Computed values

polar orthorhombic Pca21 phase of ZrO2 in which strontium replaces 6.25% of the cations, filling consecutive cation planes normal to c one at a time, and 3.12% of the oxygen atoms are removed for charge balance, mechanically free Zr30Sr2O62 cell, single-domain switching, spacer layers turning polar and polar layers nonpolar
functional: r²SCAN
remark: not checked against measurements
transition-state energy for polarization switching, relative to the initial polar state: 68.5 meV per formula unit
E_reversed − E_initial (dopants fixed in place): 54.0 meV per formula unit
P_s = ΔP/2 along the c axis: 42.9 μC/cm2

adsorbed CH3CHO on Cu(111)
functional: detailed balance with unit sticking on rev-vdW-DF2
remark: this method missed its lab check on binding energies
log10 of the thermal desorption rate constant k_des in s⁻¹ at 200 °C: 12.5
log10 of the thermal desorption rate constant k_des in s⁻¹ at 300 °C: 13.0
log10 of the thermal desorption rate constant k_des in s⁻¹ at 400 °C: 13.2